## LiScSi2O6 (C2/c), P substituting for O (4-fold site), 1 in 24
r²SCAN+D3(BJ)-ATM results
total spin moment per cell: 1 μB
maximum local spin moment: 0.380 μB